First-principles data

Silicon-site aluminum complexed with a hydrogen interstitial in O4SiZr (space group I41/amd, no. 141) (charge +1, spin 1/2, about C1 symmetry, nucleus: Zr with 8 O at 2.06 to 2.32 Å, 2.23 Å from the atom with the most spin) was studied in PBEsol on HSE06 geometries, where its quadrupolar coupling constant of ⁹¹Zr equals -22.5 MHz and its net spin within the atom's Voronoi cell equals -0.009 electrons. Within rev-vdW-DF2, *N2H4 + *Br → *NH2NH + *HBr over Mo/N-terminated β-phase Mo2N(001) (remark: not checked against measurements) is found to have a surface reaction energy ΔE, each adsorbate in its own cell of 1.56 eV. Aluminum-site germanium complexed with a nitrogen-site vacancy in wurtzite AlN (μ_tot(q = -1) = 1 μB, μ_tot(q = -2) = 0 μB, q = -2 in a metastable atomic configuration) was studied in DD-r2SCAN (remark: one charge is never the lowest (negative U); a lower electronic state was found; such values missed their lab check), where its FWHM at 0 K of the luminescence from hole capture by a centre of charge -2 equals 0.49 eV. the aqueous cleavage of the Y-O bond of Y(OH)F(H2O)-OY(OH)2(H2O) (a cluster model of Y2O3) by water (3 further explicit waters, in pure water, hydrolysis) was studied in ωB97M-V/C-PCM//B3LYP-D4 (remark: this method missed its lab check; the metal has fewer neighbors than in many solids, so may react far more easily than its film; the metal may hold too few waters; ωB97M-V's barriers on metals are below measured ones; forms with a further bridge, which can be much lower, were left out), where its Gibbs energy of activation at 25 °C taken as the largest increase from the reactants or any preceding minimum equals 49.0 kJ/mol and its common logarithm of the transition-state theory (TST) rate per bond per second in pure water at 25 °C equals 4.2. Oxygen-site nitrogen complexed with hafnium-site yttrium in ordered Hf0.5Zr0.5O2 (space group Pc, no. 7) (ordered phase of the alloy, minimum-energy defect configuration at each q) was studied in hybrid DFT (HSE06) (remark: not checked against measurements), where its lowest eigenvalue of the elastic dipole tensor in charge state +2, with the Fermi level at the VBM (positive for lattice expansion) equals 9.4 eV, its P_2 (principal elastic dipole components ordered P_1 ≤ P_2 ≤ P_3, positive = expansive), q = +2, E_F = E_VBM equals 19.6 eV and its highest principal component of the elastic dipole tensor, P_max (charge state +2, Fermi level at the valence band maximum, positive for expansion of the host) equals 20.6 eV. Within r2SCAN+rVV10//rev-vdW-DF2, the reaction AlH(CH3)2* → AlH(CH3)* + CH3* on Al-terminated RuAl(100) precovered with 2.5 acac per nm² (1.61 nm² cell, acac: acetylacetonate) (remark: this method puts whole depositions too far uphill) is found to have a surface reaction energy ΔE, each adsorbate in its own cell of -0.66 eV. Nitrogen-site phosphorus complexed with a gallium self-interstitial in α-GaN (ground-state structure at each charge state q) was studied in DFT (r2SCAN) (remark: not checked against measurements), where its lowest eigenvalue of the elastic dipole tensor in charge state +3, with the Fermi level at the VBM (positive for lattice expansion) equals 30.4 eV, its P_2 (principal elastic dipole components ordered P_1 ≤ P_2 ≤ P_3, positive = expansive), q = +3, E_F = E_VBM equals 38.5 eV and its highest principal component of the elastic dipole tensor, P_max (charge state +3, Fermi level at the valence band maximum, positive for expansion of the host) equals 39.7 eV. A recoiling O atom in InGaZnO4 (layered, Ga/Zn-ordered structure, axes b < a < c, bonded to 3 In and 1 Zn, 182-atom cell at 0 K, kicked along [0.54 -0.85 1], 38° from pointing at a bonded neighbour, on a line that passes 0.7 Å from the O atom 4.7 Å ahead, one trajectory after a recoil of 18.8 eV) was studied in DFT (r2SCAN) (remark: not checked against measurements; may be off, as a trajectory didn't conserve energy well), where its highest potential energy of any trajectory frame, referenced to the ideal crystal equals 14.78 eV. CCH2CHCCCHCHC adsorbed on Ir(100) was studied in rev-vdW-DF2, where its shortest C–Ir bond length between adsorbate and surface equals 1.86 Å and its d_max(C-C) within the adsorbate equals 1.53 Å. An O atom (bonded to 1 Ga and 2 Zn; 3.31 Å from the defect) at an O vacancy with one H 4.2 Å away (charge -1; as H on metal; the missing O was bonded to 1 Ga and 3 Zn; the metals nearest to the vacant site are Zn at 1.4 Å, Zn at 1.4 Å, Zn at 1.6 Å, Zn at 3.4 Å and Zn at 3.4 Å) in amorphous In-Ga-Zn oxide (In:Ga:Zn = 1:3:6) was studied in HSE06 on r2SCAN geometries (remark: such values missed their lab check; a learned potential made the glass; metals trap two of the electrons, and in HSE06 such forms are almost never as stable as charge +1), where its ¹⁷O quadrupole coupling constant (C_Q) equals 5.52 MHz. A recoil event initiated on the nitrogen sublattice of BN (hexagonal BN structure, bonded to 3 B, 192-atom cell at 0 K, at r2SCAN+rVV10's lattice, kicked about 3° off [-1010], 3° from pointing at a bonded neighbour, on a line that passes 0.1 Å from the B atom 1.4 Å ahead, one trajectory after a recoil of 88.7 eV) was studied in r2SCAN molecular dynamics, where its ΔE_pot at 25.74 fs (relative to the pristine crystal) equals 51.74 eV, its ΔE_pot at 38.83 fs (relative to the pristine crystal) equals 59.58 eV, its ΔE_pot at 58.23 fs (relative to the pristine crystal) equals 53.04 eV, its ΔE_pot at 86.62 fs (relative to the pristine crystal) equals 42.24 eV, its ΔE_pot at 129.82 fs (relative to the pristine crystal) equals 37.45 eV and its ΔE_pot at 194.93 fs (relative to the pristine crystal) equals 28.86 eV. a rutile TiO2 supercell (8 formula units) containing 1 oxygen vacancy and 2 Y substituting for Ti (lowest arrangement found, (110) film clamped to the lattice of SnO2, space group Imm2) was studied in DFT (PBEsol) (remark: not checked against measurements; for one orientation of the dopants; the film keeps a shear from its dopants' order), where its in-plane misfit strain from the basal lattice constant (tensile positive) equals 0.45 % and its c-parameter misfit strain imposed on the film plane (+ tensile, − compressive) equals 2.93 %. Within TASK on r2SCAN geometries, F-43m BP containing 6.7×10²⁰ cm⁻³ of Ge_B defects (1.56% of B sites) (periodic neutral impurities, r2SCAN lattice of the undoped host, spin-orbit coupling neglected) (remark: not checked against measurements) is found to have a ratio of free-electron concentration to dopant concentration of 1. Cu occupying Al sites at the coincidence-lattice interface of RuAl(110) against N-terminated TiN(111) (A = 1.64 nm² per solute, coincidence lattice of 13:21 surface meshes, azimuthal rotation 11.3°, TiN strained by 1.7% and -1.2%) was studied in DFT (r2SCAN) (remark: not checked against measurements; an idealized interface, with no sites tried inside the TiN), where its E_seg at the most stable segregation site, relative to a substitutional site in bulk RuAl (negative if bound) equals -0.26 eV. Within DFT (r2SCAN), an O atom (bonded to 2 In and 1 Zn; 2.76 Å from the defect) at interstitial H (charge -1; as a hydroxyl; nearest metals Zn at 2.5 Å, Zn at 2.5 Å, Zn at 2.7 Å, Ga at 2.8 Å and In at 3.1 Å) in amorphous mixed oxide of indium, gallium and zinc in the atomic proportions 1:1:2 (remark: such values missed their lab check; a learned potential made the glass; it may ionize in a larger cell; metals trap two of the electrons, and in HSE06 such forms are almost never as stable as charge +1; includes a lasting rearrangement of the glass) is found to have a ¹⁷O quadrupole coupling constant (C_Q) of 4.08 MHz and an asymmetry η_Q of the quadrupole coupling tensor of 0.24. the Cl⁻ + TiCl3(OH2)⁺ ion-pair channel of gas-phase TiCl4(OH2) under electron impact was studied in CCSD(T)//ωB97X-D3(BJ) (remark: not checked against measurements; some of this molecule's thresholds have a large triples correction), where its 0 K thermochemical threshold energy equals 7.27 eV. An O atom (neighbours Zn at 1.90 Å (which has 2 O), Zn at 1.96 Å (4 O), Zn at 2.03 Å (5 O), Zn at 2.08 Å (4 O); 2.83 Å from the defect) at an O vacancy (charge 0; the missing O was bonded to 1 In and 2 Zn; nearest metals Zn at 1.2 Å, In at 1.8 Å, Zn at 2.5 Å, Zn at 3.3 Å and Zn at 3.3 Å) in amorphous mixed oxide of indium, gallium and zinc in the atomic proportions 2:1:3 (smeared by 1 eV, energy axis anchored to the peak position measured for ZnO) was studied in r2SCAN with a full core hole (remark: such values missed their lab check; a learned potential made the glass), where its photon energy at which the O K-edge absorption cross section first reaches 0.25 Mb equals 532.03 eV, its O K-edge XAS intensity-weighted average energy (IWAE, 528–548 eV) equals 538.38 eV, its O K-edge XAS peak position (1st of 2 peaks) equals 534.8 eV and its energy of the 2nd of 2 maxima in the oxygen K-edge X-ray absorption spectrum equals 536.6 eV. Within transition-state theory on RPBE//r2SCAN+rVV10, the etch step Cl2(g) → Cl (on a further Ge) + Cl (on a further Ge), with the surface's Ge-Ge and Ge-Ge parted, and Ge-H formed (the first reaction of Cl2 near the Ge-Ge back bond of (*Ge)2GeCl2; once the site has reacted with 1 HCl) on Ge(111), with one H on each top Ge atom (1.25 nm² cell) (remark: r2SCAN+rVV10 missed its lab check on barriers; a lower path may exist; another bond may react more easily) is found to have a log10 of the elementary-step rate per free surface site in s⁻¹ from the gas at p = 1 Torr and T = 25 °C of -10.7, a log10 of the elementary-step rate per free surface site in s⁻¹ from the gas at p = 1 Torr and T = 250 °C of -4.7 and a log10 of the elementary-step rate per free surface site in s⁻¹ from the gas at p = 1 Torr and T = 600 °C of -1.4. Within r2SCAN on HSE06 geometries, substitutional nitrogen complexed with substitutional sulfur in diamond cubic Si (space group Fd-3m, no. 227) (charge 0, spin 1/2, about C3v symmetry, nucleus: Si with 1 N at 1.83 Å and 3 Si at 2.36 to 2.42 Å, 4.58 Å from the atom with the most spin, mean of 3 alike) (remark: the cell is far too small for this state; sensitive to the k-mesh) is found to have a net spin within the atom's Voronoi cell of 0.021 electrons. The recoil ejection of ZnF from the surface of wz-ZnO(10-10) surface, modified from bare by replacing O with 2 F (4.5 nm⁻²) (single trajectory, E_recoil = 7.219 eV, ZnF with its bridging ligands kicked collectively along the outward normal, 1 Zn–O + 4 Zn–F + 1 F–Zn bonds to the surface, Zn depth 0.88 Å below the top atom, cell area 1.34 nm², 0 K, leaving fragment = kicked atoms + ligands still attached − any lost) was studied in r2SCAN molecular dynamics (remark: may be off, as the trajectory didn't conserve energy well), where its sphere-projected magnetic moment of the leaving fragment at 14.16 fs equals 0.00 Bohr magnetons, its sphere-projected magnetic moment of the leaving fragment at 27.95 fs equals 0.00 Bohr magnetons, its sphere-projected magnetic moment of the leaving fragment at 42.36 fs equals 0.00 Bohr magnetons, its sphere-projected magnetic moment of the leaving fragment at 58.47 fs equals 0.00 Bohr magnetons, its sphere-projected magnetic moment of the leaving fragment at 79.42 fs equals 0.00 Bohr magnetons and its sphere-projected magnetic moment of the leaving fragment at 100.42 fs equals 0.00 Bohr magnetons. The etch step (*N)2(*NH)SiF + HCl(g) → (*N)(*NH)SiClF + *NH (HCl breaking the Si-N back bond (to *N)) on non-crystalline Si3N4 with areal densities of 4.3 fluorine atoms/nm² and 4.3 NH groups/nm² (Si site with initial bond lengths Si-F 1.59 Å and Si-N 1.69, 1.80, 1.84 Å, breaking the 1.80 Å bond, 1.16 nm² cell) was studied in HSE06-D3(BJ)//r2SCAN+rVV10 (remark: r2SCAN+rVV10 missed its lab check on barriers; its edge-sharing tetrahedra may be unusually reactive; one patch of a glass that a learned potential made; one site of one small amorphous model; the surface is metastable, as it has a lower form), where its activation energy from the adsorbed state equals 1.16 eV and its relative TS energy (separated reactants = 0) equals 0.74 eV. Within r2SCAN-D4//ωB97X-D3(BJ), the gas-phase dissociative ionization e⁻ + Zr(OMe)4(NCMe) → Zr(OMe)3(NCMe) + OCH3⁺ (rearranged) + 2 e⁻ (NCMe: acetonitrile) (remark: not checked against measurements) is found to have a 0 K thermochemical threshold energy of 11.25 eV. Within r2SCAN ΔSCF, an In atom (with a share of the trapped electrons; neighbours O at 2.08, 2.15 and 2.18 Å; nearest metal In at 2.85 Å; 2.3 Å from the defect) at an O vacancy holding one H (charge -1; as H on metal; the missing O was bonded to 1 In and 2 Ga; nearest metals Ga at 1.9 Å, Ga at 2.0 Å, In at 2.3 Å, In at 3.0 Å and Zn at 3.5 Å) in amorphous mixed oxide of indium, gallium and zinc in the atomic proportions 2:1:1 (remark: not checked against measurements; a learned potential made the glass; it may ionize in a larger cell; metals trap two of the electrons, and in HSE06 such forms are almost never as stable as charge +1; without the cell's charged background, about 0.2 eV higher per unit of positive charge) is found to have an In 3d BE shift vs. mean In BE of the defect-free film of -0.53 eV. An Al atom (bonded to 3 N at 1.81 to 1.82 Å; 2.4 Å from the defect's centre; 5.7 Å into the Al0.25Ga0.75N from the interface at the metal face (0001) of Al0.25Ga0.75N) at an N vacancy (charge +3; 5.8 Å into the Al0.25Ga0.75N from the interface at the N face (000-1) of Al0.25Ga0.75N) in a stack of Si3N4 on the polar faces of Al0.25Ga0.75N was studied in HSE06 ΔSCF (remark: atoms' shifts narrowly missed their lab check; one small model of the interface; the frozen core made Al's shifts 12% off in test molecules), where its Al 2p XPS peak shift towards higher binding energy from the mean peak position inside defect-free Al0.25Ga0.75N equals 1.88 eV.